compound  symmetry  case  method  remark  result
atomic B on a single SnS2 sheet (1T polytype, isolated adatom)  -  -  transition-state theory on r²SCAN+rVV10  this method missed its lab check on barriers; may depend on the cell and k-mesh  rate per path of hopping in the easiest direction (25 °C) 4.4e-24 s⁻¹; rate per path of hopping in the easiest direction (100 °C) 1e-16 s⁻¹; rate per path of hopping in the easiest direction (250 °C) 2.5e-08 s⁻¹; rate per path of hopping in the easiest direction (400 °C) 0.0012 s⁻¹
Si2CN4  Aea2, #41  Ga incorporated on the C sublattice, with the pure elements as reservoirs  HSE06  not checked against measurements  formation energy with Fermi level in mid gap 2.75 eV; most stable charge with Fermi level in mid gap -1 e; formation energy with Fermi level at valence band top (charge 0) 4.01 eV; formation energy with Fermi level at valence band top (charge -1) 5.64 eV; formation energy with Fermi level at valence band top (charge -3) 14.99 eV
4H-SiC (P63mc) with a substitutional Be concentration of 3.0×10²¹/cm³ (6.25% of C lattice sites)  -  periodic array of neutral dopants, site beside 4 Si (quasi-cubic), at the undoped r2SCAN lattice, site symmetry 3m, no spin-orbit coupling  HSE06 on r²SCAN geometries  not checked against measurements; another form is close in energy, and other methods may prefer it; one dopant per cell can't show mixed charge states  number of free carriers per dopant in the host's bands 0.00
individual Zn atom on the (111) surface of Rh  -  -  transition-state theory on r²SCAN+rVV10 with PBEsol's prefactor  this method missed its lab check on barriers; the slab's magnetism may be an artefact  rate per path of hopping in the easiest direction (25 °C) 3e+10 s⁻¹; rate per path of hopping in the easiest direction (100 °C) 6.9e+10 s⁻¹
•N≡Al3 dangling bond with an added F, near the interface of Al2O3 on Al0.25Ga0.75N(0001)  -  1.3 Å into the Al0.25Ga0.75N from interface 2, the N face, (000-1), of Al0.25Ga0.75N against Al2O3  r²SCAN  one site in one model; the site was built around H, so may be tight; a lower structure may be missing; the passivant doesn't stay bonded at the defect; the defect moves or rebonds away from this site; not checked against measurements  passivation reaction energy (negative if exothermic) exchanging atoms with F2 molecules (Fermi level at mid-gap of Al0.25Ga0.75N) -1.84 eV; passivation reaction energy (negative if exothermic) from HF, releasing 1/2 H2 (Fermi level at mid-gap of Al0.25Ga0.75N) 0.98 eV
monoclinic ZrO2  -  complex formed by N incorporated on the O sublattice and Al incorporated on the Zr sublattice, charge +3, spin 1/2, on the O site with 3 Zr at a mean 2.09 Å, about C1 symmetry, nucleus: Zr with 6 O at 2.01 to 2.28 Å and 1 N at 2.86 Å, 2.86 Å from the atom with the most spin  DD-PBE0 on HSE06 geometries  the isotropic part lacks core polarization  axial ⁹¹Zr hyperfine coupling b (A∥ = a + 2b) -1.97 MHz
alpha-Al2O3  R-3c, #167  complex formed by F incorporated on the O sublattice and C incorporated on the O sublattice, charge +1, spin 1, about C1 symmetry, nucleus: O with 4 Al at 1.84 to 2.01 Å, 2.73 Å from the atom with the most spin  HSE06  the ground state is unsure  isotropic ¹⁷O hyperfine coupling a -13.0 MHz; axial ¹⁷O hyperfine coupling b (A∥ = a + 2b) -3.58 MHz; quadrupole coupling eQVzz/h of ¹⁷O 2.40 MHz; field-gradient asymmetry η 0.55; net spin on the atom (in its Voronoi cell) 0.044 electrons; net s spin on the atom (in its PAW sphere) 0.003 electrons
an extra Li atom in amorphous HfO2  -  charge +1, Fermi level at mid-gap, mean over cells' lowest sites  PBEsol on r²SCAN geometries  not checked against measurements; a learned potential made the glass  solution energy (against bulk Li) -2.20 eV; solution energy (against a free Li atom) -3.88 eV